## TaMoO$_5$ (space group C2/c, monoclinic)
r2SCAN+U results
remark: the magnetic order is undecided
net magnetic moment μ: 0.1 μB/atom

## La$_3$Ni$_6$Zn$_5$ (space group Immm, orthorhombic)
r²SCAN results
net magnetic moment μ: 0.0 μB/atom

## AuP (space group Imma, orthorhombic)
HSE results
net magnetic moment μ: 0.0 μB/atom

## Rb3Au3I8 (space group C2/c)
r2SCAN+rVV10 results
net magnetic moment μ: 0.0 μB/atom

## Ni$_7$Ir$_3$ (space group C2/m, monoclinic)
r²SCAN results
net magnetic moment μ: 0.8 μB/atom

## ScF (space group R$\bar{3}$m, rhombohedral)
r²SCAN results
net magnetic moment μ: 0.0 μB/atom

## sulvanite-type Cu$_3$VSe$_4$
r2SCAN+rVV10 results
net magnetic moment μ: 0.0 μB/atom

## tetradymite Bi2Te2S (space group R-3m)
r²SCAN results
net magnetic moment μ: 0.0 μB/atom

## MgIr$_2$P$_2$ (space group P3$_2$21, trigonal)
r²SCAN results
net magnetic moment μ: 0.0 μB/atom

## Pb8Zr4Ti3SnO24 (space group I4mm)
r2SCANh results
net magnetic moment μ: 0.0 μB/atom

## CuCrAs2S6 (space group C2)
r2SCAN+rVV10 results
remark: the magnetic order is undecided
net magnetic moment μ: 0.0 μB/atom

## Y2Hf2N3 (space group R-3m)
r²SCAN results
net magnetic moment μ: 0.0 μB/atom